{"formula": "Sc2CuAgO4", "sg": "C2/m, no. 12", "case": "at 3 GPa", "xc": "r2SCAN meta-GGA", "d_max from Cu to its first coordination shell [Å]": 1.853, "relative volume change [%]": -2.105}
{"formula": "güggenite (MgCu2O3)", "case": "+0.5% uniaxial strain along [100]", "xc": "r2SCAN meta-GGA", "d_max from Cu to its first coordination shell [Å]": 2.030, "average lateral strain [%]": -0.167}
{"formula": "Lu3CuO6", "sg": "P-1, no. 2", "case": "-1.5% uniaxial strain along [010]", "xc": "r2SCAN meta-GGA", "d_max from Cu to its first coordination shell [Å]": 1.865, "average lateral strain [%]": 0.445}
{"formula": "ε-Cu3Sn", "sg": "Pmmn, no. 59", "case": "-1.2% uniaxial strain along [010]", "xc": "r2SCAN meta-GGA", "d_max from Cu to its first coordination shell [Å]": 2.976, "average lateral strain [%]": 0.456}
{"formula": "Sn2Cu5S7", "sg": "C2", "case": "-1.2% biaxial strain in the (100) plane", "xc": "r2SCAN meta-GGA", "d_max from Cu to its first coordination shell [Å]": 2.317, "perpendicular strain ε⊥ along the (100) normal [%]": 1.445}
{"formula": "Sr2Cu2O5", "sg": "Pbam", "xc": "r2SCAN meta-GGA", "d_max from Cu to its first coordination shell [Å]": 2.084}
{"formula": "CoCu2Al4", "sg": "C2/m, no. 12", "case": "+2% biaxial strain in the (001) plane", "xc": "r2SCAN meta-GGA", "d_max from Cu to its first coordination shell [Å]": 2.830, "perpendicular strain ε⊥ along the (001) normal [%]": -2.642}
{"formula": "Ru3CoCu6Al2", "sg": "Cm, no. 8", "case": "+3% uniaxial strain along [010]", "xc": "DFT (PBEsol)", "d_max from Cu to its first coordination shell [Å]": 3.024, "average lateral strain [%]": -1.227}